1. 1T-SnSSe: MACE-MPA-0+D3(BJ) (machine-learned potential) volume 24.0 Å³ per atom
2. SnRb2Br3Cl3 (Fmm2, #42): PET-OMat-S (machine-learned potential) volume 34.6 Å³ per atom
3. ReMo3S5Te2Se (Pm, #6): DFT-LDA volume 18.9 Å³ per atom
4. PtSeTe (P3m1, #156): PET-MAD-S 1.6 (machine-learned potential) (remark: doubtful: it relaxed to a cell whose proportions differ from the given one's by over 8%) volume 24.2 Å³ per atom